GeH2(NCO) + H⁻ channel of DEA to gaseous GeH3(NCO)
functional: B2GP-PLYP-D3(BJ)//ωB97X-D3(BJ)
remark: not checked against measurements
Eth (thermochemical, 0 K): 2.96 eV

gaseous HfCl4(thf)⁺, doublet, cation of: tetrachloro(tetrahydrofuran)hafnium
functional: ωB97X-D3(BJ)
ZPE: 3.395 eV

α-cristobalite SiO2(101) slab with single (Q3) silanols at a coverage of 4.9 nm⁻², C atom (in C9H24HfN3; bonded to 2 H, N and C; one of 3 alike) of the adsorbed product of the step O-H* + Hf(NEtMe)4 → O-Hf(NEtMe)3* + HNEtMe, areal coverage of 0.61 per square nanometer
functional: r²SCAN ΔSCF on r²SCAN+rVV10 geometries
remark: not checked against measurements; the product may have lower forms
C 1s chemical shift referenced to the carbon atom bonded to 2 H, N and C in the free tetrakis(ethylmethylamido)hafnium molecule: -0.01 eV
initial-state part of the C 1s shift (relative to C bonded to 2 H, N and C in gaseous Hf(NEtMe)4): 0.49 eV
final-state (screening) part of the C 1s shift (relative to C bonded to 2 H, N and C in gaseous Hf(NEtMe)4): -0.50 eV

reaction MoO2ClBr(g) → MoOClBr(g) + O(g)
functional: r²SCAN-D4//ωB97X-D3(BJ)
remark: not checked against measurements
0 K bond dissociation energy: 6.39 eV

gas-phase dissociative electron attachment e⁻ + Al(OiPr) → Al⁻ + OiPr
functional: CCSD(T)//ωB97X-D3(BJ)
remark: not checked against measurements
Eth (thermochemical, 0 K): 4.73 eV

amorphous form of InGaZnO4, Zn atom (bonded to 4 O at 1.91 to 2.24 Å), no defects, quench #2
functional: r²SCAN
remark: such values missed their lab check; a learned potential made the glass
C_Q(⁶⁷Zn): 31.1 MHz
ηQ: 0.28

SiO on Si-terminated C54-TiSi2(111)
functional: r²SCAN+rVV10//rev-vdW-DF2
remark: the same calculation in rev-vdW-DF2 missed its lab check on binding energies
adsorption Gibbs free energy ΔG_ads(T, p) at T = 200 °C and p = 10 Pa, harmonic approximation: -1.31 eV
adsorption Gibbs free energy ΔG_ads(T, p) at T = 300 °C and p = 10 Pa, harmonic approximation: -1.06 eV
adsorption Gibbs free energy ΔG_ads(T, p) at T = 400 °C and p = 10 Pa, harmonic approximation: -0.81 eV

zircon-type HfSiO4, nitrogen replacing oxygen, charge 0, spin 1/2, about Cs symmetry, nucleus: O with 1 Si at 1.63 Å and 2 Hf at 2.11 to 2.28 Å, 2.82 Å from the atom with the most spin, mean of 2 alike
functional: HSE
remark: the sign means little, as η is near 1
e²qQ/h for ¹⁷O: 2.75 MHz
quadrupolar asymmetry parameter ηQ: 0.99

amorphous Al2O3 with 7.2 OH per nm², reaction AlMe3 → AlMe2* + Me* (AlMe3 = trimethylaluminium) at a full inhibitor layer of bis(dimethylamino)dimethylsilane (bound by SiMe2(NMe2)2 + H* → SiC4H12N* + C2H7N; 1.8 per nm²), 1.11 nm² cell, gas at 10 Pa
functional: transition-state theory on optB88-vdW//r²SCAN+rVV10
remark: not checked against measurements; from a constrained structure, not a true saddle; one patch of a glass that a learned potential made; the product can fall back, so it assumes a further step that takes 1 s; the slab has a lower form; the true top may be higher; with estimated vibrations
log10 of the net rate per site in s⁻¹ at 150 °C, ignoring competing reactions: -10.8
log10 of the net rate per site in s⁻¹ at 250 °C, ignoring competing reactions: -8.8
log10 of the net rate per site in s⁻¹ at 350 °C, ignoring competing reactions: -9.3

clean tungsten (110) surface, bis(tert-butylimido)bis(dimethylamido)molybdenum adsorbed on a full inhibitor layer of bis(dimethylamino)dimethylsilane (bound by SiMe2(NMe2)2 → SiC4H12N* + C2H6N*; 1.3 per nm²), supercell area 1.48 nm², p_gas = 10 Pa
functional: transition-state theory on optB88-vdW//r²SCAN+rVV10
remark: not checked against measurements; with estimated vibrations
log₁₀ of the equilibrium fractional surface coverage of the undissociated molecule at 250 °C, reactions excluded: -7.2

Ti(HBr)(NH2)Br3* formation from Ti(NH3)Br4* on N/Ti-terminated TiN(100)
functional: harmonic transition-state theory on rev-vdW-DF2
remark: this method missed its lab check on barriers; further bonds break past the saddle
log10(k1/s⁻¹), forward step, T = 200 °C: -1.7
log10(k1/s⁻¹), forward step, T = 300 °C: 0.7
log10(k1/s⁻¹), forward step, T = 400 °C: 2.3

anatase cell of 8 TiO2 units with indium replacing 2 of the titanium atoms and 2 Li in the interstices, most stable of the configurations tested, unstressed, P1 space group
functional: GGA-PBEsol
remark: not checked against measurements
calculated band gap Eg: 2.3 eV

two-Si-backed N dangling-bond trap near Si3N4 on polar-face GaN, 5.5 Å into the amorphous Si3N4 from interface 1, the Ga face, (0001), of GaN against Si3N4, total charge 0, reaction: N• + H2 → N-H + H
functional: HISS
remark: one path at one site in one model; an end point may not be fully relaxed; more than one step, with one saddle converged; the path dips below its end; not checked against measurements
barrier height for the reverse reaction: 1.16 eV

gaseous ZnH(SiH3), name: hydrido(silyl)zinc
functional: ωB97X-D3(BJ)
Zn–H distance (center to ligand): 1.553 Å
interatomic distance d(Zn-Si): 2.366 Å
θ(H–Zn–Si): 180 °

gaseous CaS, name: calcium monosulfide
functional: PBE0-D3(BJ)//ωB97X-D3(BJ)
remark: not checked against measurements
IP_vert: 6.88 eV
AIE: 6.69 eV
vertical electron affinity: 1.29 eV
adiabatic electron affinity (AEA): 1.38 eV
vertical photodetachment energy of the anion: 1.42 eV

the gas-phase reaction ZrCp2Cl2 + H2O → ZrCp2Cl(OH) + HCl
functional: CCSD(T)//PBE0-D3(BJ)
remark: not checked against measurements; the saddle lies below the separated products; the barrier from the reactants' complex may be much higher
Δ‡H (one step, 298 K, from separated reactants): 29.5 kJ/mol

a-InGaZnO (In:Ga:Zn = 1:3:2), H atom (of a hydroxyl; nearest O at 1.007 and 1.65 Å; its O has Ga at 1.88 Å (which has 4 O), In at 2.14 Å (5 O)) at interstitial H (charge +1; as a hydroxyl; nearest metals Ga at 2.4 Å, In at 2.7 Å, In at 2.7 Å, Ga at 3.0 Å and Zn at 3.3 Å)
functional: r²SCAN
remark: such values missed their lab check, which had only other elements; a learned potential made the glass
quadrupolar coupling C_Q(²H): 0.177 MHz
ηQ: 0.08

a-SiOCN (11 at.% H, Si40O40N18C10H14 supercell), reaction Si-N + H2O → Si-OH + H-N of one molecule with one Si-N bond, at one 1.76 Å bond picked as typical, with the attacked Si bonded to 2 O and 2 N, and the leaving N to 3 Si at angles of 119° and 124° to the bond, with the molecule beside it, before it reacts
functional: r²SCAN+rVV10
remark: the glass is a bond-switching model
distance of the departing nitrogen atom from the attacked silicon atom: 1.76 Å
internuclear distance r between the attacked silicon and the oxygen of the attacking molecule: 4.29 Å
distance between the attacking molecule's oxygen and the transferring hydrogen: 0.97 Å
d(N_leaving–H_transferred): 5.86 Å

monoclinic ZrO2 (space group P21/c, monoclinic), migration of the Hf(Zr)–V(Zr) pair, path: the lowest for long-range travel along one line, charge -4
functional: GGA-PBEsol
remark: not checked against measurements
diffusion energy barrier: 2.73 eV

Al(CH3)F* dissociation to AlF* + CH3* on Al3Ta(110)-Al
functional: rev-vdW-DF2
remark: this method puts whole depositions too far uphill
energy of reaction with all species adsorbed separately: 0.83 eV

GaN (wurtzite), La content 16.7% of cation sites, (0001) film, +1% biaxial strain, Ga40La8N48 SQS cell, homogeneous polarization switching via the h-BN-like structure
functional: HSE06 on r²SCAN+rVV10 geometries
calculated band gap Eg (at the transition state): 2.2 eV

clean molybdenum (110) surface, reaction MoO2(acac)2 → C10H13MoO6* + H* (by C-H scission; MoO2(acac)2 = bis(acetylacetonato)dioxomolybdenum) at a full inhibitor layer of acetylacetone (enol) (bound by Hacac → C5H7O2* + ½ H2; 3.3 per nm²), 1.54 nm² periodic slab model
functional: r²SCAN+rVV10
remark: an unconfirmed saddle
C–H distance of the forming or breaking bond in the activated complex: 1.72 Å
H–Mo distance of the forming or breaking bond in the activated complex: 1.93 Å
C–Mo distance of the forming or breaking bond in the activated complex: 2.77 Å

fluorinated monoclinic HfO2(-111), with 18.3 F per nm², surface O atom (bonded to 3 Hf; 4.7 Å below the adsorbate-free surface's top heavy atom; one of 3 alike) beside intact adsorbed SiMe3Cl, coverage 0.76 per nm²
functional: HSE06 ΔSCF on r²SCAN+rVV10 geometries
remark: its lab check passed, but had no case like this; the surface is metastable, as it has a lower form; a bond of the surface opens
O 1s BE (vs. E_vac of the adsorbate-free surface, one-point calibration to experiment): 537.47 eV
O 1s binding energy shift relative to the substrate peak: -0.48 eV

atomic S adsorbed on β-Si3N4(0001) with 6.0 NH2 and 6.0 NH per nm², surface concentration 0.67E14 cm-2
functional: r²SCAN+rVV10
remark: not checked against measurements; at best metastable, as a reacted form is lower in r2SCAN+rVV10
electronic adsorption energy ΔE_ads, exothermic negative: -1.92 eV